Computed values

DFT (LDA) predicts that a two-dimensional crystal of lithium cadmium iodide (LiCdI3) in C2/m, no. 12 (1L nanosheet) has a CBM depth below vacuum of 3.68 eV.
mBEEF predicts that NbV7W6 intermetallic in Pm, no. 6 has an electronic density of states near the Fermi level (within about 0.4 eV) of 0.970 states/eV per atom.
mBEEF predicts that V5IrGa2 intermetallic in I4/mmm, no. 139 (remark: doubtful: it includes the strain energy of another functional's geometry) has an E_f of -0.28 eV per atom.
DFT-PBEsol predicts that the (10-10) face of barium magnesium iron hydride (BaMg2FeH8) in P-3m1, no. 164 (11.7 Å thick film) has an IP of 3.87 eV.
hybrid DFT (HSE06) gives potassium sodium aluminum germanide (KNaAl2Ge2) in P4mm, no. 99 a calculated gap between the highest occupied and lowest unoccupied levels of 0.000 eV.
r2SCAN+D3(BJ)+SOC predicts that YLaPS(11-20) in R3m, no. 160 (10.1 Å thick film) (remark: doubtful: it includes the strain energy of another functional's geometry) has a specific surface energy of 1.48 J/m2.
r2SCAN+SOC predicts that a neutral Ca monovacancy in Ca2Pt4Zn3Sn intermetallic in P-4m2, no. 115 (supercell of 30 atoms) has an electronic density of states near the Fermi level (within about 0.4 eV) of 0.348 states/eV per atom.
vdW-DF3-opt1 gives ruthenium lead boride (Ru17PbB18) in R3m, no. 160 an electronic density of states near the Fermi level (within about 0.4 eV) of 0.338 states/eV per atom.
DFT (r2SCAN) gives a Fe atom occupying a vanadium lattice site in V2CsS2O in P4/mmm, no. 123 (1 of 8 replaced) an electronic density of states near the Fermi level (within about 0.4 eV) of 0.305 states/eV per atom, a spin polarization ratio near the Fermi energy of -27.41 %, a total spin moment per cell of 1.009 μB and a maximum spin magnetic moment on a single atom of 3.299 μB.
DFT-PBEsol gives a (100) film of Ta2WMo6 (about 12 Å thick (on the ordered crystal's own axes), with Co for the outermost Mo) a work function of 4.54 eV.
WC gives the (010) surface of ZrTiSi4 in P-1 (10.0 Å film) (remark: doubtful: it includes the strain energy of another functional's geometry) a specific surface energy of 1.91 J/m2.
hybrid DFT (HSE06) gives a neutral Ga monovacancy in copper gallium aluminum oxide (CuGa4AlO8) in F-43m, no. 216 (supercell of 28 atoms) (remark: doubtful: a missing or small moment may come from starting with too little spin, or none) an electronic density of states near the Fermi level (within about 0.4 eV) of 0.126 states/eV per atom.
DFT-PBEsol gives zirconium molybdenum tungsten germanide (Zr8MoWGe6) in I-42m, no. 121 a v_L (polycrystal) of 5.571 km s⁻¹, a polycrystalline transverse sound velocity of 3.063 km s⁻¹ and a θ_D from the mean sound velocity of 387.9 K.
DFT-PBEsol predicts that MnFePd3Ni3 intermetallic in P4mm, no. 99 has a total magnetic moment per atom of 1.16 μ_B/atom.
DFT-PBEsol gives the (010) surface of MoCoGe4 in Pmc21 (16.1 Å film) (remark: doubtful: the cells may differ in a second way, such as a distortion that only some of them made, so their differences needn't come from the stated change) a specific surface energy of 2.05 J/m2.
hybrid DFT (HSE06) gives Al2PBi in I-42d, no. 122 a lattice parameter along the a axis of 5.906 angstrom, a lattice constant c of 11.66 angstrom, a theoretical density of 4.801 g cm⁻³, a mean nearest-neighbour (NN) spacing of 2.477 angstrom and an average distance d_avg from Bi to the 4 nearest atoms of 2.716 angstrom.